Calculated properties

crystal, symmetry, system, method, density of states within about 0.2 eV of the Fermi energy [states/eV per atom]
Tl3H2Br, Immm, at 1.5 GPa, PBEsol+D3(BJ), 0.230